Calculated properties

Formula, Case, Theory, Result
"second intermediate in the aqueous cleavage of the Sn-O bond of Sn(OH)3-OZn(OH)(H2O)2 (a cluster model of an oxide of In, Ga, Zn or Sn, such as IGZO or ITO) by HF with H3O⁺", "3 further explicit waters, etchant at 1 mol/L, its parts already together, a path on which the metal first binds the new group; at this point: with the bond whole and a new group other than water on the metal", B3LYP-D4/C-PCM, Sn-O distance (bond to the leaving group) 2.447 Å; Sn-F distance (new bond) 2.012 Å; angle between the new bond and the bond to the leaving group 179 degrees
"the first transition state in the aqueous cleavage of the Sn-O bond of Sn(OH)3-OZn(OH)(H2O)2 (a cluster model of an oxide of In, Ga, Zn or Sn, such as IGZO or ITO) by HF with H3O⁺", "3 further explicit waters, etchant at 1 mol/L, its parts already together, a path on which the metal first binds the new group; at this point: Sn-F forms", B3LYP-D4/C-PCM, Sn-O distance (bond to the leaving group) 2.023 Å; magnitude of the imaginary frequency 100 cm-1; Sn-F distance (forming bond) 2.921 Å; angle between the forming bond and the bond to the leaving group 75 degrees